Within RPBE on r²SCAN geometries, substitutional Rh on the Ta site in amorphous TaB2 (averaged over the different sites) (remark: not checked against measurements; a learned potential made the glass) is found to have an E_f of the substitutional defect relative to bulk Rh and bulk Ta of 1.03 eV.

F-covered Ir(111) at a coverage of 7.9 F atoms/nm², starting from the clean surface (0.76 nm² slab cell) was studied in r²SCAN+rVV10, where its avg. Bader partial charge prior to modification, surface Ir binding 1 added F equals -0.07 e, its ⟨q_Bader⟩ after modification, surface Ir coordinated by 1 added F equals 0.40 e, its pre-modification average Ir–Ir back-bond distance (bonds that remain unbroken) at surface Ir sites that bind 1 added F equals 2.699 angstrom and its dbb(Ir–Ir), mean over intact back bonds, after modification, surface Ir bonded to 1 added F equals 2.708 angstrom.